When the gas-phase reaction PCl2(NCO) → PCl2 + NCO is calculated with PBE0-D3(BJ), the R(P-N_LG) in the reactant, LG = leaving group is 1.681 Å, the total Wiberg-Mayer bond order to the leaving ligand is 0.87, the relaxed bond force constant k_relaxed for the bond that dissociates is 337 N/m, the net Bader charge on the leaving group in the reactant is -0.74 e and the D_e to unrelaxed fragments is 356 kJ/mol.
When the gas-phase reaction PH2(NMe2) → PH2 + NMe2 is calculated with PBE0-D3(BJ), the R(P-N_LG) in the reactant, LG = leaving group is 1.702 Å, the total Wiberg-Mayer bond order to the leaving ligand is 0.96, the relaxed bond force constant k_relaxed for the bond that dissociates is 364 N/m, the net Bader charge on the leaving group in the reactant is -0.68 e and the D_e to unrelaxed fragments is 286 kJ/mol.
We ran PBE0-D3(BJ) on the gas-phase reaction P(NMe2)2 → P(NMe2) + NMe2 and found that its R(P-N_LG) in the reactant, LG = leaving group is 1.698 Å, its total Wiberg-Mayer bond order to the leaving ligand is 1.02, its relaxed bond force constant k_relaxed for the bond that dissociates is 378 N/m, its net Bader charge on the leaving group in the reactant is -0.67 e and its D_e to unrelaxed fragments is 293 kJ/mol.
We ran PBE0-D3(BJ) on the gas-phase reaction P(NH2)3 → P(NH2)2 + NH2 and found that its R(P-N_LG) in the reactant, LG = leaving group is 1.726 Å, its total Wiberg-Mayer bond order to the leaving ligand is 0.88, its relaxed bond force constant k_relaxed for the bond that dissociates is 359 N/m, its net Bader charge on the leaving group in the reactant is -0.67 e and its D_e to unrelaxed fragments is 382 kJ/mol.
We ran PBE0-D3(BJ) on the gas-phase reaction PMe2(NEtMe) → PMe2 + NEtMe and found that its R(P-N_LG) in the reactant, LG = leaving group is 1.701 Å, its total Wiberg-Mayer bond order to the leaving ligand is 0.93, its relaxed bond force constant k_relaxed for the bond that dissociates is 365 N/m, its net Bader charge on the leaving group in the reactant is -0.70 e and its D_e to unrelaxed fragments is 300 kJ/mol.